Crystal & Space group & Method & Refractive index at 589 nm (across c) & Refractive index at 589 nm (along c) \\
\hline
trigonal Ra$_3$Si$_6$O$_9$N$_4$ & P3 & r2SCAN shifted to the HSE06 gap & 1.78 & 1.77 \\